Simulation summary

With PBE, we obtain for orthorhombic FeB in Pnma, No. 62 a magnetic moment of 0.56 μB/atom. In experiments on it, the saturation moment per atom is 0.56 μB (FeB type, bulk magnetic measurements).

Calculations on a sheet of NbNI with rev-vdW-DF2 yield a work function of 3.81 eV.